DFT results

- S substituting for Al at the Σ3 (111)[1-10] symmetric tilt grain boundary in CsCl-type NiAl, one solute atom per 0.57 nm²: r²SCAN (remark: not checked against measurements) energy of the solute at its most stable segregation site minus that on a substitutional site in bulk NiAl -0.96 eV